Calculated properties

With SG4, we obtain for La2AgGa (Fm-3m) a bulk modulus K of 56 GPa.
Calculations on MgLaNi2Al2 (P-3m1) with LAK (remark: doubtful: it includes the strain energy of another functional's geometry) yield a formation energy of -0.39 eV/atom.
With r2SCAN, we obtain for InScB2N4 (I-42m) an effective mass of electrons of 0.61 m_e.
Calculations on GaSc2N3 (Cmcm) (Cmcm order with 44% unlike pairs) with PET-MAD-S 1.6 (machine-learned potential) yield an atomic volume of 12.6 A^3/atom.